compound & space group & system & functional & ¹⁷O hyperfine coupling (A$_{xx}$ + A$_{yy}$ + A$_{zz}$)/3 [MHz] & anisotropic ¹⁷O hyperfine coupling constant b (A∥ = a + 2b) [MHz] & ¹⁷O quadrupolar coupling constant C$_Q$ [MHz] & net spin within the atom's Voronoi cell [electrons] \\
\hline
monoclinic hafnia & P2$_1$/c, #14 & (La$_{\mathrm{Hf}}$–Cu$_{\mathrm{i}}$) defect complex, charge +1, spin 1/2, about C1 symmetry, nucleus: O with 1 Cu at 1.92 Å and 3 Hf at 2.13 to 2.21 Å, 1.92 Å from the atom with the most spin & PBEsol on HSE06 geometries & -34.4 & -19.4 & -3.65 & 0.116 \\